Computed values

compound & symmetry & case & functional & remark & result & experimental value \\
\hline
amorphous SiO$_{2}$ surface with an OH density of 4.1 nm⁻² & - & reaction [C2H3O2]* + CoCp2 → C5H5* + [C2H3O2]Co(C5H5) (CoCp2 = bis(cyclopentadienyl)cobalt) at a full inhibitor layer of acetic acid (bound by AcOH + OH* → C2H3O2* + H2O; 3.4 per nm²), less one molecule per cell,, cell footprint 1.45 nm², gas pressure set to 10 Pa & transition-state theory on optB88-vdW//r2SCAN+rVV10 & not checked against measurements; a higher saddle may lie on the way; from a constrained structure, not a true saddle; one patch of a glass that a learned potential made; the slab has a lower form; with estimated vibrations & log10(r$_{net}$ / s⁻¹) per site at 150 °C, competing reactions neglected -15.4; log10(r$_{net}$ / s⁻¹) per site at 250 °C, competing reactions neglected -12.7; log10(r$_{net}$ / s⁻¹) per site at 350 °C, competing reactions neglected -10.8 & - \\
the aqueous equilibrium [Fe(H2O)6]³⁺ + CH2N5⁻ ⇌ [Fe(CH3N5)(OH)(H2O)4]²⁺ + H2O & - & ligand, in any protonation state: 5-aminotetrazolate & PBE0-D3(BJ)/SMD//B3LYP-D4 with no outer waters & the same calculation in ωB97M-V/SMD missed its lab check; the method's mean absolute error on like measurements is 8.8 log units & log10 of the association constant at 25 °C 19.7 & - \\
2H-MoS$_{2}$ & - & P$_\text{S}$-N$_\text{S}$ associate, 2H polytype, at the measured lattice, charge 0, atom: N with 3 Mo at 2.00 Å and 1 P at 2.02 Å, part of the defect & DFT (r2SCAN) & - & QTAIM atomic charge of N in the ground state -1.20 e & - \\
monoclinic Ga$_{2}$O$_{3}$ & - & point defect N$_\text{O}$, Wyckoff position 4i, 3-fold coordinated by Ga, average bond length 1.87 Å & hybrid DFT (HSE06) & the host's gap may be too narrow; not checked against measurements & charge-state transition level (0/1+) referenced to the VBM 1.66 eV; charge-state transition level (0/1+) under the CBM 2.57 eV; charge-state transition level (1−/0) referenced to the VBM 2.98 eV; charge-state transition level (1−/0) under the CBM 1.25 eV & Ga2O3 (β, C2/m): defect level above the valence band 0.165 eV (film, for N, acceptor) \\
nitrogen substituting for oxygen in amorphous InGaZnO$_{4}$ generated with a cooling rate of 3 K/ps & - & O site with Zn–O = 1.97 Å and In–O = 2.10, 2.27, 2.45 Å before defect formation & hybrid DFT (HSE06) & a learned potential made the glass; not checked against measurements, and a related check on crystals missed; one site in one model & energy change on filling the oxygen vacancy from ½N$_{2}$ (charge 0 before and -1 after, Fermi level at the conduction band edge, negative if favourable) 0.52 eV; energy change on filling the oxygen vacancy from ½N$_{2}$ (charge +2 before and -1 after, Fermi level at the conduction band edge, negative if favourable) 0.57 eV & - \\
rhombohedral LiTaO$_{3}$ & R3c & LiNbO$_{3}$ prototype, [10$\bar{1}$0] compression, all other stresses zero & DFT (PBEsol) & not checked against measurements; in r2SCAN an instability sets in before the peak & ideal compressive strength (first maximum of the true stress) 48.9 GPa; nominal compressive strain at the stress maximum 20 % & - \\
tetragonal TiAl$_{3}$ & I4/mmm & interstitial F diffusion & PBEsol on rescaled r2SCAN geometries & not checked against measurements & energy barrier to diffusion parallel to the (001) plane uncorrected for zero-point vibrations 0.20 eV; E$_{m}$ in the (001) plane (incl. r2SCAN ZPE) 0.18 eV & - \\
Ru(CO)$_{3}$ on CsCl-structured RuSi(110), mixed Ru/Si termination & - & - & r2SCAN+rVV10//rev-vdW-DF2 & the same calculation in rev-vdW-DF2 missed its lab check & formation energy relative to Ru(s), CH$_{4}$(g), H$_{2}$O(g) and H$_{2}$(g) 4.94 eV & - \\
pseudomorphic Al/Pt(110) & - & - & rev-vdW-DF2 & the same calculation in r2SCAN+rVV10 missed its lab check on wetting; includes a change of the substrate itself & differential formation energy per atom of monolayer 1, unstrained bulk metal reference (wetting if negative) -2.44 eV; per-atom energy of added monolayer 2 with the unstrained bulk metal as zero 0.04 eV; change in surface free energy from the first ML at 0 K, with the metal chemical potential set to the bulk metal -3.53 J/m²; E$_{b}$(1 ML) = (E$_{slab}$ + N E$_{atom}$ − E$_{ML}$/slab)/N 5.79 eV; energy per atom to bury the first monolayer beneath the top substrate layer 0.08 eV & - \\
a-GeS$_{2}$ & - & one He atom, at rest in the lowest-energy site of one cell, centered 3.11 Å from the nearest atom of the pristine glass, shortest contact He–S 3.15 Å & r2SCAN+rVV10 & a learned potential made the glass & highest harmonic frequency from the guest-only partial Hessian 140 cm⁻¹; 2nd highest harmonic vibrational wavenumber of the guest in the rigid glass 100 cm⁻¹; 3rd highest harmonic normal-mode frequency of the gas species with the glass network fixed 100 cm⁻¹ & - \\
an adlayer of acac on Ru(0001) & - & 1.59 nm² cell, acac: acetylacetonate & r2SCAN+rVV10//rev-vdW-DF2 & not checked against measurements; a forced packing, past saturation & adlayer formation energy per adsorbate at 5.0 nm⁻², from CH$_{4}$(g), H$_{2}$O(g) and H$_{2}$(g) 5.39 eV & - \\
gaseous WOCl⁻ & - & triplet, anion of: chlorooxotungsten & ωB97M-V//ωB97X-D3(BJ) & the singlet is spin-contaminated, so the true gap is probably about twice this; a ground state's spin is unsure & singlet–triplet electronic energy gap (E$_{S}$ − E$_{T}$) 0.36 eV & - \\
Al-doped antipolar orthorhombic Pbca HfO$_{2}$ with 6.25% Al on the cation sites and 1.56% charge-compensating O vacancies on the O sites & - & in-plane cell vectors of the polar phase's (001) plane scaled by +3% biaxial strain, own orientation of lowest energy, one special quasi-random Hf$_{30}$Al$_{2}$O$_{63}$ cell & r2SCAN+rVV10 & - & effective coordination number (ECN) of Al 4.8; average first-shell bond length of Al 1.921 Å; effective coordination number (ECN) of Hf 6.6; average first-shell bond length of Hf 2.146 Å; effective coordination number (ECN) of O 3.3; average first-shell bond length of O 2.129 Å & - \\
Si(100)-(2×1) with two Cl per dimer, one on each dimer atom & - & GeCl4 adsorbed, 1.18 nm² of surface per supercell & HSE06-D3(BJ)//r2SCAN+rVV10 & not checked against measurements & molecular adsorption energy (negative if bound) -0.37 eV & - \\
H⁻ + SiH(NSi$_{2}$H$_{6}$)⁺ ion-pair channel of gas-phase SiH$_{2}$(NSi$_{2}$H$_{6}$) under electron impact & - & - & ωB97M-V//ωB97X-D3(BJ) & not checked against measurements & 0 K thermochemical threshold energy 9.60 eV & - \\
one Na atom on suspended graphene with a tetravacancy of one C and its three nearest neighbours, mono-H-terminated at all 6 rim atoms & - & relaxed adsorption geometry & r2SCAN+rVV10 & - & Q$_{B}$(Na) 0.91 e; Hirshfeld spin moment of Na 0.00 μB; total magnetic moment 1 μB; minimum Na–C distance 2.52 Å & - \\